An In atom (bonded to 2 O of the surface) of intact adsorbed InCp on a-InGaZnO4 with OH coverage of 6.9 nm⁻² (θ = 0.86 nm⁻²) was studied in HSE06 ΔSCF on r2SCAN+rVV10 geometries (remark: its lab check passed, but had no case like this; one small patch, and a learned potential made the glass; the surface is metastable, as it has a lower form; partly dissociated, with a bond stretched by over 18%), where its XPS chemical shift of In 3d5/2 from the substrate component equals 0.54 eV. Within B2GP-PLYP-D3(BJ)//ωB97X-D3(BJ), the gas-phase dissociation SiHMe(OEt)2 → SiH(OEt)2 + CH3 (remark: not checked against measurements) is found to have a bond dissociation energy at 0 K of 3.95 eV. A vacancy of In in bixbyite In2O3 [Ia-3] (charge 0, spin 1/2, on the In site with 6 O at a mean 2.19 Å, about C2 symmetry, nucleus: In with 5 O at 2.09 to 2.19 Å, 2.51 Å from the atom with the most spin, mean of 2 alike) was studied in DD-PBE0 on HSE06 geometries (remark: the isotropic part lacks core polarization), where its ¹¹⁵In isotropic hyperfine constant equals -28.5 MHz and its anisotropic ¹¹⁵In hyperfine interaction constant b (A∥ = a + 2b) equals 0.61 MHz. a T-phase (P4mm) KNbO3 (001) layer between two grounded Ag (001) contacts (17 cation planes thick, ending in KO, fcc Ag strained to fit the film, abrupt single-domain model) was studied in LDA on r2SCAN+rVV10 geometries (remark: the same calculation in r2SCAN+rVV10 missed its lab check; sensitive to the k-mesh; carriers spilled into the film in r2SCAN+rVV10, so barriers and fields reflect a pinned band edge, not the interface; includes any change in the interface's bonding), where its change in the interfacial barrier E_C − E_F on ferroelectric switching (P away from minus toward the electrode) equals 0.64 eV. An O atom (in C4H13N2OZr; bonded to H and Zr, and to Zr of the surface) of the adsorbed product of the step O-Zr(NMe2)3* + H2O → O-Zr(NMe2)2(OH)* + HNMe2 (earlier: Zr(NMe2)4 binds at O-H and loses NMe2 as HNMe2) on hydroxylated monoclinic ZrO2(-111), with 4.5 bridging OH per nm² (coverage 0.75 per nm²) was studied in HSE06 ΔSCF on r2SCAN+rVV10 geometries (remark: its lab check passed, but had no case like this; the product may have lower forms), where its binding energy E_b of the oxygen 1s level with respect to the vacuum level of the surface without adsorbates (calibrated to one measured line) equals 536.72 eV and its XPS chemical shift of O 1s from the substrate component equals 2.09 eV. A surface Al atom (bonded to 5 O; 1.4 Å below the adsorbate-free surface's top heavy atom) beside the adsorbed product of the step O-H* + MoCl5 → O-MoCl4* + HCl on surface-hydroxylated (0001) α-Al2O3 (areal density of bridging OH = 15.3 nm⁻²) (θ = 0.73 nm⁻²) was studied in r2SCAN on r2SCAN+rVV10 geometries (remark: the product may have lower forms), where its Bader effective charge of aluminum in the ground state equals 2.50 e and its Bader charge on Al in the core-hole state, including the charge of the hole equals 2.97 e. Within PBEsol, BeO (wurtzite), Zn content 41.7% of cation sites (zero external stress, random alloy modelled by one Be28Zn20O48 SQS) (remark: not checked against measurements) is found to have a low-frequency dielectric constant for E ⊥ c, clamped cell of 8.90, a static k value along c at fixed strain of 9.39, an ε_∞ perpendicular to c of 3.71 and an ion-clamped dielectric constant parallel to c of 3.81. Within rev-vdW-DF2 with HSE06 band edges, an Y atom occupying a Ce lattice site in ceria (CeO2) (chemical potentials referenced to the elemental phases) (remark: not checked against measurements) is found to have a ΔH_f (E_F = E_VBM + E_g/2) of 1.05 eV and an energetically most favorable charge state, Fermi level halfway between VBM and CBM of -1 e.